First-principles data

β-Si3N4(0001) with surface densities of 6.0 nm⁻² for NH2 and 6.0 nm⁻² for NH, band of the symmetric N-H stretch of hydrogen-bonded NH2 bonded to Si (one mode per cell) at the reacting site after the step Ru(dmbd)(CO)3 → Ru(dmbd)(CO)2* + CO (dmbd = 2,3-dimethylbutadiene), 1.5 nm² cell
functional: rev-vdW-DF2
remark: such values missed their lab check in r2SCAN+rVV10; the product may have lower forms
harm. freq.: 3425 cm^-1

HfSSe/ZrS2 heterobilayer (top/bottom) in AbC/BaC stacking, upper layer Se-Hf-S bottom to top, sites lettered from the bottom, anions in capitals, strained to a common lattice
functional: optB86b-vdW
remark: not checked against measurements; sensitive to the choice of valence shells
relative stacking energy (AbC AcB set to zero): 5.41 meV per unit cell
perpendicular distance between facing atomic planes of neighbouring layers: 3.070 Å

gas-phase abstraction MoHCp(CO)3 + NH2 → MoCp(CO)3 + NH3
functional: ωB97X-D3(BJ)
R_Mo–H (reacting bond in reactant 1): 1.70 Å
Mayer bond order of the reacting Mo-H bond in the first reactant: 0.72
first reactant's Hirshfeld charge on molybdenum: 0.30 e

diffusion of the pair of substitutional Cl and a vacancy on Al sites along the coincidence interface of Al3Sc(111) with Ti-terminated TiN(111), matched at 1:4 surface cells, rotated by 0°, TiN strained by -3.4% and -3.4%
functional: RPBE
remark: the same calculation in r2SCAN missed its lab check; an idealized interface
defect segregation energy with respect to bulk Al3Sc (negative = bound): 0.04 eV

3R-MoS2 (R3m), nickel replacing molybdenum (Ni_Mo)
functional: HSE
remark: a charge may not be stable; this method missed its lab check
lowest thermodynamically stable charge state: -2 e

Si3H8* → SiH3SiH2* + SiH3* on Mo3Si(110) with Si termination and a N(CH3)2 precoverage of 3.7 per nm², 1.35 nm² cell
functional: harmonic transition-state theory on optB88-vdW//rev-vdW-DF2
remark: the same calculation in rev-vdW-DF2 missed its lab check on clean surfaces' barriers; the layer rearranges into a higher form than its reference, and a lower one may exist; the search may have missed a lower arrangement of the layer
log10(reaction probability per collision from the gas) at 300 °C, site blocking by the layer ignored: 0.0

monoclinic O2Zr (P21/c), baddeleyite structure, axes a < b < c, β = 99°, in shear on (011) along [100], other stresses relaxed
functional: GGA-PBEsol
τ_true(γ = 15.8%): 12.4 GPa

amorphous SnO2, one N2 molecule
functional: r2SCAN+rVV10
remark: not checked against measurements; a learned potential made the glass; for the intact gas, which may also react with the glass
E_sol (most stable site, vs. free gas, < 0 if bound, median of 5 cells): 1.52 eV
E_sol + ΔZPE (lowest-energy site, free-gas reference, negative if bound, median of 5 cells): 1.59 eV